With r2SCAN, we obtain for MoRu6Co in Cmm2 (+1.6% uniaxial strain along [010]) a distance from Ru to its farthest first-shell neighbor of 2.769 Å and an average Poisson strain of -0.393 %.
Calculations on NaAg3TiTe4 in P-43m with PBEsol+SOC yield a mh* (harmonic average over directions) of 0.444 m_0.